First-principles data

Formula	Case	Method	Remark	Result
amorphous Ga-Zn-O with Ga:Zn = 1:1	O atom (bonded to 1 Ga and 2 Zn; 2.79 Å from the defect) at an O vacancy (charge 0; the missing O was bonded to 1 Ga and 2 Zn; nearest metals Zn at 1.4 Å, Ga at 1.7 Å, Zn at 1.9 Å, Ga at 3.1 Å and Ga at 3.4 Å)	r2SCAN	such values missed their lab check; a learned potential made the glass	quadrupole coupling C_Q of ¹⁷O 4.16 MHz; field-gradient asymmetry η 0.39
amorphous Ga-Zn-O with Ga:Zn = 1:2	O atom (bonded to 4 Zn at 1.95 to 2.01 Å), defect-free, melt-quenched sample 7	r²SCAN with semicore states	such values missed their lab check; a learned potential made the glass	quadrupole coupling C_Q of ¹⁷O 1.72 MHz
amorphous In-Zn-O with In:Zn = 5:1	O atom (bonded to 4 In; 2.92 Å from the defect) at an O vacancy (charge 0; the missing O was bonded to 3 In and 1 Zn; nearest metals In at 2.1 Å, Zn at 2.1 Å, In at 2.1 Å, In at 2.4 Å and In at 3.8 Å)	LAK on r²SCAN geometries	such values missed their lab check; a learned potential made the glass; it may ionize in a larger cell	quadrupole coupling C_Q of ¹⁷O -1.95 MHz
amorphous In-Ga-O with In:Ga = 1:2	O atom (bonded to 2 In and 1 Ga; 3.26 Å from the defect) at an O vacancy holding one H (charge +1; as H on metal; the missing O was bonded to 1 In and 2 Ga; nearest metals Ga at 1.9 Å, In at 2.3 Å, Ga at 2.5 Å, Ga at 2.8 Å and Ga at 3.5 Å)	r2SCAN	such values missed their lab check; a learned potential made the glass; the sign means little, as η is near 1	quadrupole coupling C_Q of ¹⁷O 4.13 MHz; field-gradient asymmetry η 0.93
a-InGaZnO (In:Ga:Zn = 10:1:1)	O atom (bonded to 4 In; 3.91 Å from the defect) at an O vacancy (charge +2; the missing O was bonded to 2 In and 1 Zn; nearest metals Zn at 1.7 Å, In at 2.5 Å, In at 2.6 Å, In at 3.4 Å and In at 3.5 Å)	HSE06 on r²SCAN geometries	such values missed their lab check; a learned potential made the glass; the sign means little, as η is near 1	quadrupole coupling C_Q of ¹⁷O 2.38 MHz
a-InGaZnO (In:Ga:Zn = 1:4:1)	O atom (bonded to 1 In, 2 Ga and 1 Zn; 3.61 Å from the defect) at an O vacancy (charge 0; the missing O was bonded to 2 Ga and 1 Zn; nearest metals Ga at 1.5 Å, Ga at 1.6 Å, Zn at 2.7 Å, Ga at 3.0 Å and Ga at 3.5 Å)	HSE06 on r²SCAN geometries	such values missed their lab check; a learned potential made the glass	quadrupole coupling C_Q of ¹⁷O 4.85 MHz
a-InGaZnO (In:Ga:Zn = 3:1:1)	O atom (bonded to 2 In and 1 Ga at 1.83 to 2.26 Å), defect-free, melt-quenched sample 6	LAK on r²SCAN geometries	such values missed their lab check; a learned potential made the glass; the sign means little, as η is near 1	quadrupole coupling C_Q of ¹⁷O 4.29 MHz
amorphous In-Ga-O with In:Ga = 3:1	O atom (bonded to 4 In at 2.02 to 2.24 Å), defect-free, melt-quenched sample 6	r²SCAN with semicore states	such values missed their lab check; a learned potential made the glass	quadrupole coupling C_Q of ¹⁷O -2.33 MHz
amorphous In-Ga-O with In:Ga = 2:1	O atom (bonded to 2 In and 1 Ga at 1.82 to 2.19 Å), defect-free, melt-quenched sample 4	LAK on r²SCAN geometries	such values missed their lab check; a learned potential made the glass	quadrupole coupling C_Q of ¹⁷O 4.87 MHz
amorphous In-Zn-O with In:Zn = 1:3	O atom (bonded to 2 In and 2 Zn; 3.70 Å from the defect) at an O vacancy holding one H (charge -1; as H on metal; the missing O was bonded to 1 In and 3 Zn; nearest metals Zn at 1.9 Å, Zn at 2.1 Å, Zn at 2.1 Å, In at 2.2 Å and Zn at 3.1 Å)	HSE06 on r²SCAN geometries	such values missed their lab check; a learned potential made the glass; it may ionize in a larger cell; metals trap two of the electrons, and in HSE06 such forms are almost never as stable as charge +1	quadrupole coupling C_Q of ¹⁷O 3.00 MHz
a-InGaZnO (In:Ga:Zn = 1:3:2)	O atom (bonded to 2 Ga and 1 Zn; 4.00 Å from the defect) at an O vacancy holding two H (charge 0; as two H on metals; the missing O was bonded to 1 Ga and 3 Zn; nearest metals Zn at 1.7 Å, Zn at 2.0 Å, Ga at 2.3 Å, Zn at 2.9 Å and Ga at 3.2 Å)	LAK on r²SCAN geometries	such values missed their lab check; a learned potential made the glass	quadrupole coupling C_Q of ¹⁷O 5.45 MHz
a-InGaZnO (In:Ga:Zn = 2:3:1)	O atom (bonded to 2 In and 2 Ga; 2.73 Å from the defect) at interstitial H (charge -1; as H on metal; nearest metals Ga at 1.5 Å, Ga at 2.4 Å, Ga at 2.8 Å, Ga at 3.1 Å and Ga at 3.3 Å)	HSE06 on r²SCAN geometries	such values missed their lab check; a learned potential made the glass; usually not the lowest form at this charge; includes a lasting rearrangement of the glass	quadrupole coupling C_Q of ¹⁷O 1.67 MHz
a-InGaZnO (In:Ga:Zn = 2:1:2)	O atom (bonded to 2 In and 1 Ga; 2.90 Å from the defect) at interstitial H (charge +1; as a hydroxyl; nearest metals In at 2.6 Å, In at 2.7 Å, Ga at 2.7 Å, In at 2.8 Å and In at 3.0 Å)	HSE06 on r²SCAN geometries	such values missed their lab check; a learned potential made the glass	quadrupole coupling C_Q of ¹⁷O 4.89 MHz
a-InGaZnO (In:Ga:Zn = 4:1:1)	O atom (bonded to 3 In and 1 Ga; 3.15 Å from the defect) at an O vacancy (charge 0; the missing O was bonded to 4 In; nearest metals In at 1.8 Å, In at 2.1 Å, In at 2.2 Å, In at 2.8 Å and In at 3.5 Å)	r2SCAN	such values missed their lab check; a learned potential made the glass; includes a lasting rearrangement of the glass	quadrupole coupling C_Q of ¹⁷O -4.11 MHz; field-gradient asymmetry η 0.83
amorphous Ga-Zn-O with Ga:Zn = 5:1	O atom (bonded to 2 Ga and 1 Zn at 1.82 to 1.93 Å), defect-free, melt-quenched sample 4	LAK on r²SCAN geometries	such values missed their lab check; a learned potential made the glass	quadrupole coupling C_Q of ¹⁷O 5.42 MHz
am-Ga2O3	O atom (bonded to 3 Ga; to 2 Ga without the defect; 2.92 Å from the defect) at an O vacancy (charge +2; the missing O was bonded to 3 Ga; nearest metals Ga at 1.8 Å, Ga at 2.5 Å, Ga at 2.5 Å, Ga at 2.5 Å and Ga at 3.1 Å)	LAK on r²SCAN geometries	such values missed their lab check; a learned potential made the glass; includes a lasting rearrangement of the glass	quadrupole coupling C_Q of ¹⁷O 5.06 MHz
amorphous Ga-Zn-O with Ga:Zn = 1:5	O atom (bonded to 4 Zn; 3.58 Å from the defect) at an O vacancy holding two H (charge 0; as two H on metals; the missing O was bonded to 2 Ga and 1 Zn; nearest metals Ga at 1.8 Å, Zn at 2.0 Å, Ga at 2.8 Å, Zn at 3.2 Å and Zn at 3.3 Å)	HSE06 on r²SCAN geometries	such values missed their lab check; a learned potential made the glass; includes a lasting rearrangement of the glass	quadrupole coupling C_Q of ¹⁷O 2.24 MHz
a-InGaZnO (In:Ga:Zn = 5:1:3)	O atom (bonded to 1 In, 1 Ga and 1 Zn; to 1 In and 2 Zn without the defect; 1.63 Å from the defect) at interstitial H (charge -1; as a hydroxyl; nearest metals Zn at 2.3 Å, In at 2.6 Å, Ga at 2.8 Å, In at 2.9 Å and Zn at 3.0 Å)	LAK on r²SCAN geometries	such values missed their lab check; a learned potential made the glass; it may ionize in a larger cell; metals trap two of the electrons, and in HSE06 such forms are almost never as stable as charge +1; the sign means little, as η is near 1	quadrupole coupling C_Q of ¹⁷O -2.13 MHz
a-InGaZnO (In:Ga:Zn = 2:1:3)	O atom (bonded to 2 In and 2 Zn; 3.22 Å from the defect) at an O vacancy (charge +2; the missing O was bonded to 3 In and 1 Zn; nearest metals In at 2.3 Å, In at 2.3 Å, In at 2.4 Å, Zn at 2.8 Å and Zn at 3.3 Å)	HSE06 on r²SCAN geometries	such values missed their lab check; a learned potential made the glass; the sign means little, as η is near 1	quadrupole coupling C_Q of ¹⁷O 1.29 MHz
low-density amorphous InGaZnO4 (5.24 g/cm³)	O atom (bonded to 2 In and 2 Zn; 2.73 Å from the defect) at an O vacancy holding one H (charge -1; as H on metal; the missing O was bonded to 1 In, 1 Ga and 1 Zn; nearest metals Ga at 1.5 Å, Zn at 1.7 Å, In at 2.3 Å, Zn at 3.0 Å and Zn at 3.3 Å)	LAK on r²SCAN geometries	such values missed their lab check; a learned potential made the glass; it may ionize in a larger cell; metals trap two of the electrons, and in HSE06 such forms are almost never as stable as charge +1; the sign means little, as η is near 1	quadrupole coupling C_Q of ¹⁷O -1.89 MHz
amorphous Ga-Zn-O with Ga:Zn = 2:1	O atom (bonded to 1 Ga and 2 Zn at 1.82 to 1.94 Å), defect-free, melt-quenched sample 5	LAK on r²SCAN geometries	such values missed their lab check; a learned potential made the glass	quadrupole coupling C_Q of ¹⁷O 3.54 MHz
a-InGaZnO (In:Ga:Zn = 3:1:2)	O atom (bonded to 2 In and 1 Ga; 3.39 Å from the defect) at an O vacancy with one H 2.0 Å away (charge -1; as H on metal; the missing O was bonded to 3 In; the metals nearest to the vacant site are In at 1.7 Å, In at 1.7 Å, In at 2.2 Å, Ga at 3.6 Å and Ga at 3.6 Å)	r2SCAN	such values missed their lab check; a learned potential made the glass; metals trap two of the electrons, and in HSE06 such forms are almost never as stable as charge +1	quadrupole coupling C_Q of ¹⁷O 5.70 MHz; field-gradient asymmetry η 0.43
amorphous In-Zn-O with In:Zn = 1:2	O atom (bonded to 4 Zn; to 1 In and 3 Zn without the defect; 3.32 Å from the defect) at an O vacancy with one H 3.9 Å away (charge -1; as H on metal; the missing O was bonded to 1 In and 3 Zn; the metals nearest to the vacant site are In at 1.7 Å, Zn at 1.8 Å, In at 2.4 Å, In at 2.5 Å and Zn at 3.2 Å)	HSE06 on r²SCAN geometries	such values missed their lab check; a learned potential made the glass; it may ionize in a larger cell; metals trap two of the electrons, and in HSE06 such forms are almost never as stable as charge +1; includes a lasting rearrangement of the glass	quadrupole coupling C_Q of ¹⁷O -1.26 MHz
amorphous In-Ga-Zn oxide (In:Ga:Zn = 4:2:3)	O atom (bonded to 1 In, 1 Ga and 1 Zn; 2.50 Å from the defect) at an O vacancy with one H 2.2 Å away (charge -1; as H on metal; the missing O was bonded to 2 In and 2 Ga; the metals nearest to the vacant site are In at 1.5 Å, Zn at 1.7 Å, In at 2.3 Å, Ga at 2.8 Å and Ga at 3.7 Å)	r2SCAN	such values missed their lab check; a learned potential made the glass; metals trap two of the electrons, and in HSE06 such forms are almost never as stable as charge +1	quadrupole coupling C_Q of ¹⁷O 6.03 MHz; field-gradient asymmetry η 0.09